Computed values

Q: What does LDA give for yttrium incorporated on the magnesium sublattice (Y_Mg) in ZnMgO2 [P3m1, trigonal] (-1.5% (0001) epitaxial strain, dopant fraction 1/9) (remark: doubtful: it includes the strain energy of another functional's geometry)?
A: The substitution energy is -0.3 eV.

Q: What does vdW-DF-C09 give for titanium incorporated on the zirconium sublattice (Ti_Zr) in anatase-type ZrO2 (1 in every 10 substituted) (remark: doubtful: it includes the strain energy of another functional's geometry)?
A: The substitution energy is 1.2 eV.

Q: What does PBE give for lutetium incorporated on the scandium sublattice (Lu_Sc) in C15 Ni2Sc (1 in every 8 substituted)?
A: The substitution energy is 0.1 eV.

Task: estimate the PBE result for bromine incorporated on the chlorine sublattice (Br_Cl) (next to 2 Ti) in a sheet of TiZnO2Cl2 (1 in every 8 substituted).
Answer: substitution energy 0.4 eV

Q: What does PBE give for V substituting for Sn in HfSnSi2O8 [I-4m2] (1 in 4)?
A: The substitution energy is -1.1 eV.

Task: estimate the PBE result for vanadium incorporated on the titanium sublattice in Ti2CGe MAX phase (1 in every 16 substituted).
Answer: substitution energy 0.7 eV

Q: What does SevenNet-0 (machine-learned potential) give for F substituting for O (next to 1 Hf and 2 Ti) in Hf3Ti3N4O6 [Amm2] (1 in 18)?
A: The substitution energy is -0.2 eV.

Q: What does TPSS give for Ge substituting for Al in Be2Ir4GaAl [R-3m] (1 in 4) (remark: doubtful: it includes the strain energy of another functional's geometry)?
A: The substitution energy is 1.0 eV.

Task: estimate the PBEsol result for indium incorporated on the aluminum sublattice (In_Al) in AlCuCo [F-43m, cubic] (1 in every 8 substituted) (remark: doubtful).
Answer: substitution energy 0.8 eV

Task: estimate the r²SCAN result for tin incorporated on the cobalt sublattice (Sn_Co) in layered CoLiO2 [R-3m, rhombohedral] (+2% (0001) epitaxial strain, dopant fraction 1/13) (remark: doubtful: it includes the strain energy of another functional's geometry).
Answer: substitution energy 0.4 eV

Q: What does r²SCAN+D3(BJ) give for aluminum incorporated on the gallium sublattice (Al_Ga) (next to 4 Sb) in Ga2In2AsSb3 [P1, triclinic] (1 in every 8 substituted) (remark: doubtful: it includes the strain energy of another functional's geometry)?
A: The substitution energy is 0.0 eV.

Q: What does PBEsol give for bismuth incorporated on the selenium sublattice (Bi_Se) (site 1 of 2) in Zn3S2Se [P3m1, trigonal] (1 in every 8 substituted) (remark: doubtful: it includes the strain energy of another functional's geometry)?
A: The substitution energy is 2.9 eV.

Q: What does MACE-MPA-0 (machine-learned potential) give for antimony incorporated on the germanium sublattice (Sb_Ge) in PbGe [F-43m, cubic] (1 in every 16 substituted)?
A: The substitution energy is -0.3 eV.

Q: What does PBEsol give for indium incorporated on the germanium sublattice (In_Ge) in HgCaGeSe3 [P-6, hexagonal] (1 in every 6 substituted) (remark: doubtful: it includes the strain energy of another functional's geometry)?
A: The substitution energy is -0.6 eV.

Q: What does PBEsol give for Ag substituting for Co in half-Heusler MnCoSb [F-43m] (1 in 8) (remark: doubtful: it includes the strain energy of another functional's geometry)?
A: The substitution energy is 1.2 eV.

Task: estimate the PBE result for selenium incorporated on the nitrogen sublattice (Se_N) (next to 2 Ga and 2 In) in GaIn2N2As [C2, monoclinic] (1 in every 10 substituted) (remark: doubtful: it includes the strain energy of another functional's geometry).
Answer: substitution energy -1.3 eV

Task: estimate the PBE result for bromine incorporated on the selenium sublattice (Br_Se) (6-fold site) in a sheet of Bi2Sb2As2Se2Te7 (1 in every 4 substituted).
Answer: substitution energy -0.2 eV

Q: What does PBE give for Si substituting for Ga in AlGa3P4 [P-43m] (1 in 12) (remark: doubtful: it includes the strain energy of another functional's geometry)?
A: The substitution energy is 1.5 eV.

Q: What does r²SCAN+rVV10 give for chlorine incorporated on the oxygen sublattice (Cl_O) (site 3 of 4) in ScLuSi2O7 [C2, monoclinic] (1 in every 21 substituted) (remark: doubtful: it includes the strain energy of another functional's geometry)?
A: The substitution energy is 5.1 eV.

Q: What does PET-OMAD-S (machine-learned potential) give for gallium incorporated on the silicon sublattice (Ga_Si) (site 2 of 5) in Ti8Si7Ge [C2/m, monoclinic] (1 in every 14 substituted)?
A: The substitution energy is 0.2 eV.

Task: estimate the WC result for boron incorporated on the nitrogen sublattice (B_N) in AlZr2N [P63/mmc, hexagonal] (1 in every 8 substituted) (remark: doubtful: it includes the strain energy of another functional's geometry).
Answer: substitution energy 3.0 eV

Task: estimate the PET-OMAD-S (machine-learned potential) result for antimony incorporated on the tantalum sublattice (Sb_Ta) in Ta2O2F3 [C2/c, monoclinic] (1 in every 8 substituted).
Answer: substitution energy 2.4 eV

Task: estimate the PET-OMat-S (machine-learned potential) result for carbon incorporated on the nitrogen sublattice (C_N) (next to 3 Cr and 3 W) in CrMoW2N4 [Cm, monoclinic] (1 in every 12 substituted).
Answer: substitution energy 0.3 eV

Task: estimate the PBE result for Ge substituting for P in wurtzite BP [P63mc] (1 in 18) (remark: doubtful: it includes the strain energy of another functional's geometry).
Answer: substitution energy 2.1 eV

Task: estimate the PBE result for indium incorporated on the tin sublattice (In_Sn) in SnZnCu2S4 [I-4, tetragonal] (1 in every 4 substituted) (remark: doubtful: it includes the strain energy of another functional's geometry).
Answer: substitution energy -0.5 eV

Q: What does PET-OMat-S (machine-learned potential) give for phosphorus incorporated on the selenium sublattice (P_Se) in SbSeI [Pnma, orthorhombic] (1 in every 8 substituted) (remark: doubtful: it includes the strain energy of another functional's geometry)?
A: The substitution energy is 1.2 eV.

Task: estimate the PET-MAD-S 1.6 (machine-learned potential) result for scandium incorporated on the molybdenum sublattice (Sc_Mo) in MoTaS2Te2 [P-6m2, hexagonal] (1 in every 4 substituted) (remark: doubtful: it includes the strain energy of another functional's geometry).
Answer: substitution energy -1.6 eV

Task: estimate the PBEsol result for cadmium incorporated on the gallium sublattice (Cd_Ga) in A15 GaNb3 [Pm-3n, cubic] (1 in every 8 substituted).
Answer: substitution energy 1.4 eV

Q: What does TPSS give for I substituting for Se (site 2 of 5) in Hf3ZrSe5Te3 [Pm] (1 in 10) (remark: doubtful: it includes the strain energy of another functional's geometry)?
A: The substitution energy is 0.6 eV.

Task: estimate the PBEsol result for arsenic incorporated on the sulfur sublattice (As_S) (site 2 of 2) in Cd3S2Se [P3m1, trigonal] (1 in every 8 substituted).
Answer: substitution energy 2.2 eV

Q: What does PBE give for scandium incorporated on the hafnium sublattice (Sc_Hf) in HfSrSb4 [Aem2, orthorhombic] (1 in every 4 substituted) (remark: doubtful)?
A: The substitution energy is -0.8 eV.

Q: What does PBE+D3(BJ) give for tantalum incorporated on the molybdenum sublattice (Ta_Mo) in MoWNb2S8 [Pmm2, orthorhombic] (1 in every 4 substituted)?
A: The substitution energy is -0.5 eV.